Simulation summary

Calculations on the iron–hydrogen complex (Fe$_\text{Ga}$–H$_\text{i}$) in hexagonal GaN (charge +1, spin 5/2, about C3v symmetry, nucleus: H with 1 N at 1.01 Å and 1 Fe at 2.04 Å, part of the defect, 2.04 Å from the atom with the most spin) with PBEsol on HSE06 geometries yield an isotropic ¹H hyperfine coupling a of -1.35 MHz, an axial ¹H hyperfine coupling b (A∥ = a + 2b) of 8.42 MHz and a net spin on the atom (in its Voronoi cell) of 0.051 electrons. With r²SCAN, we obtain for aluminum-site titanium (Ti$_\text{Al}$) in RuAl [#221] (remark: not checked against measurements) a formation energy relative to that of Ti's most stable site (extreme Ru-rich limit, where a native defect costs no energy) of 0.00 eV, a formation energy relative to that of Ti's most stable site (extreme Al-rich limit, where a native defect costs no energy) of 0.00 eV and a formation energy relative to that of Ti's most stable site (chemical potentials midway between their two extremes) of 0.00 eV. With r2SCAN-D4/SMD//B3LYP-D4, we obtain for the aqueous cleavage of the Hf-O bond of Hf(OH)3-OTi(OH)3 (a cluster model of doped or mixed HfO2) by HF with H3O⁺ (3 further explicit waters, etchant at 1 mol/L, its parts already together, a path on which the metal first binds the new group) (remark: this method missed its lab check; the change with temperature is unreliable; rough, as its top isn't a saddle; the metal has fewer neighbors than in many solids, so may react far more easily than its film; the metal may hold too few waters; ωB97M-V's barriers on metals are below measured ones; forms with a further bridge, which can be much lower, were left out) a log10 of the Eyring rate per bond in s⁻¹ (80 °C, 1 mol/L of preassociated etchant) of 3.1. With r2SCAN+rVV10, we obtain for the band of the torsion of OH bonded to Si (one mode per cell) at the reacting site after the step Hf-O-H* + ZrCl4 → Hf-O-ZrCl3* + HCl (earlier: HfCl4 binds at O-H and loses Cl as HCl, then H2O replaces the grafted group's Cl with OH, releasing HCl (three times)) on Q³ α-cristobalite SiO$_2$(101) surface (4.9 SiOH nm⁻²) (1.6 nm² cell) (remark: such values missed their lab check in r2SCAN+rVV10; the product may have lower forms; less sure, as it couples to atoms that were held) a harmonic wavenumber of 511 cm-1.